| compound | symmetry | system | method | result |
|---|---|---|---|---|
| ZrAu2Al | P63/mmc | - | vdW-DF2 | N(E) within ~0.2 eV of E_F 0.675 states/eV per atom |
| Ta4Nb | I4/mmm | - | r²SCAN | N(E) within ~0.2 eV of E_F 1.316 states/eV per atom; direction-averaged Drude plasma frequency 8.344 eV; ω_p (basal plane) 8.597 eV; c-axis Drude plasma frequency 7.812 eV; product of resistivity and electron mean free path, averaged over directions 4.535 10⁻¹⁶ Ω m²; (ρλ)_ab 4.274 10⁻¹⁶ Ω m² |
| Al2Zn4Ba2SiGe | Amm2 | ε_[001] = -1.5%, uniaxial | r²SCAN | N(E) within ~0.2 eV of E_F 0.365 states/eV per atom; E_strained − E_unstrained 0.970 meV/atom; uniaxial stress σ (positive in tension) -1.075 GPa |
| TiZr2TaN4 | Pmm2 | - | r²SCAN | N(E) within ~0.2 eV of E_F 0.362 states/eV per atom |
| MgPt2In | P4/mmm | - | N12-SX | N(E) within ~0.2 eV of E_F 0.203 states/eV per atom |
| Co3Ge | Pm-3m | - | GGA-PBEsol | N(E) within ~0.2 eV of E_F 1.684 states/eV per atom; ⟨v_F⟩ 1.464 10⁵ m/s; spin polarisation in the vicinity of the Fermi level -50.94 %; highest spin magnetic moment among all atomic sites 0.905 μ_B |
| ScSbFe2O6 | R3 | in the unit cell of ScSbNi2O6 | optB86b-vdW | N(E) within ~0.2 eV of E_F 0.632 states/eV per atom; spin polarisation in the vicinity of the Fermi level -100 %; highest spin magnetic moment among all atomic sites 3.581 μ_B |
| FeZnSb | P4/nmm | in the unit cell of CuFeSb | LDA | N(E) within ~0.2 eV of E_F 1.204 states/eV per atom; spin polarisation in the vicinity of the Fermi level -48.16 %; highest spin magnetic moment among all atomic sites 1.867 μ_B |
| CuAgSrGe2 | I-4m2 | - | r²SCAN | N(E) within ~0.2 eV of E_F 0.305 states/eV per atom |
| FeTi5 | P4/mmm | - | AM05 | N(E) within ~0.2 eV of E_F 1.208 states/eV per atom |
| Zn3Cu2Nb | P4/mmm | - | GGA-PBEsol | N(E) within ~0.2 eV of E_F 0.368 states/eV per atom; G_VRH 62.17 GPa; Hill Young's modulus E_H 163.4 GPa; C11 212.2 GPa; C12 106.8 GPa; C13 129.1 GPa |
| rhodium aluminide (RhAl) | P4mm | - | AM05 | N(E) within ~0.2 eV of E_F 0.535 states/eV per atom |